First-principles data

Q: What does HSE06+D3(BJ)//r²SCAN+rVV10 give for a 4-atom Re cluster on monolayer MoTe2 (unreacted with the surface) (remark: the same calculation in r2SCAN+rVV10 missed its lab check; rests on an intact structure that is metastable against reacting with the surface; the program warned about an electronic state; the flat form isn't level)?
A: The relative energy of the upright or heaped isomer with respect to the flat-lying isomer is -0.09 eV.